DFT (LDA) gives As substituting for Si in CrB-type YSi (Cmcm) (1 in 16) (remark: doubtful: it includes the strain energy of another functional's geometry) a ΔE_sub of -0.56 eV.
DFT-PBEsol predicts that Ta substituting for Ca (18-fold site) in Ca3Pt4Zn7 (P-1) (1 in 6) has a ΔE_sub of 2.21 eV.
PET-MAD-S 1.6 (machine-learned potential) gives antimony replacing nitrogen in InN (1-in-18 replacement) a ΔE_sub of 2.83 eV.
SevenNet-l3i5 (machine-learned potential) gives magnesium replacing zirconium in 1T-ZrTe2 (1-in-9 replacement) (remark: doubtful: it includes the strain energy of another functional's geometry) a ΔE_sub of 1.25 eV.
vdW-DF3-opt1 gives Ga substituting for B in AlB2-type YB2 (P6/mmm) (1 in 16) (remark: doubtful: it includes the strain energy of another functional's geometry) a ΔE_sub of 1.13 eV.
r²SCAN+D3(BJ) gives P substituting for O in Sr2CoO2Br2 (I4/mmm) (1 in 10) (remark: doubtful: two programs disagree under rVV10) a ΔE_sub of 5.07 eV.
DFT-HSE06 gives Cd substituting for Nb in WC-type NbN (P-6m2) (1 in 18) a ΔE_sub of 6.02 eV.
WC gives Cl substituting for F in CaNiF6 (R-3) (1 in 24) (remark: doubtful: it includes the strain energy of another functional's geometry) a ΔE_sub of 1.73 eV.
DFT-PBEsol predicts that lead replacing aluminum (8-fold site) in Al3Rh2Ru (P4/mmm) (1-in-12 replacement) has a ΔE_sub of 3.43 eV.
DFT-HSE06 predicts that sodium replacing aluminum in Al2Ta3C (P4_132) (1-in-8 replacement) (remark: doubtful: it includes the strain energy of another functional's geometry) has a ΔE_sub of 3.46 eV.
HSE06+D3(BJ) gives selenium replacing sulfur in InSbS (C2/m) (1-in-12 replacement) (remark: doubtful: it includes the strain energy of another functional's geometry) a ΔE_sub of 0.22 eV.
PET-OMAD-S (machine-learned potential) gives antimony replacing silicon (next to 8 Mo and 2 Si) in T1-Mo5Si3 (1-in-18 replacement) a ΔE_sub of 3.11 eV.
DFT-PBEsol gives Sc substituting for Au in purple plague (AuAl2) (Fm-3m) (1 in 16) (remark: doubtful) a ΔE_sub of 2.52 eV.
DFT-HSE06 gives zirconium replacing tantalum in Ta2Ca2O7 (C2/m) (1-in-6 replacement) a ΔE_sub of 2.31 eV.
DFT-r2SCAN gives substitutional lithium (6-fold site) in α-rhombohedral B (1-in-48 replacement) a ΔE_sub of 4.02 eV.
SevenNet-l3i5 (machine-learned potential) predicts that manganese replacing titanium in Al2Nb2Ti (P4/mbm) (1-in-6 replacement) has a ΔE_sub of 0.91 eV.